DFT results

crystal; space group; system; functional; remark; result
YAg₂Si₂; #139; -; MS-PBEl; -; density of states within about 0.4 eV of the Fermi level 0.224 states/eV per atom
AgAuCuSn; P3m1; (11-20) surface, 8.4 Å film; DFT (PBEsol); -; "mean distance to the nearest neighbour 2.568 Å; distance between the film's outermost nuclei 6.368 Å; shortest distance between two atoms 2.521 Å"
KCN6O2; P-1; -; DFT (PBEsol); doubtful; mean electron effective mass 2.67 m_e
YCuO3; Pbcm; (010) surface, 12.1 Å film; HSE06 hybrid DFT; -; surface energy 1.10 J/m2